Calculated properties

tetragonal Ni2Cu2Al in I4/mmm by PET-OMat-S (machine-learned potential) -> mean atomic volume 11.6 Å^3/atom
orthorhombic Pt2NiZn in Cmmm by PET-OMat-S (machine-learned potential) -> mean atomic volume 13.9 Å^3/atom
orthorhombic Ga4Al2Sb5As in C222 by hybrid DFT (HSE06) -> mean atomic volume 22.5 Å^3/atom
trigonal Ca2Cu3 in P-3m1 by DFT (r2SCAN) -> mean atomic volume 23.7 Å^3/atom
tetragonal Ba2CaRuS6 in I4/m by SevenNet-l3i5 (machine-learned potential) -> mean atomic volume 24.3 Å^3/atom
rhombohedral NaAuH2 in R-3m by DFT (r2SCAN) -> mean atomic volume 14.3 Å^3/atom
hexagonal MgZnO2 in P-6m2, under 8 GPa pressure by DFT (LDA) -> mean atomic volume 10.4 Å^3/atom
trigonal Cd2HgZn3Se6 in P3m1 by r²SCAN+SOC -> mean atomic volume 25.7 Å^3/atom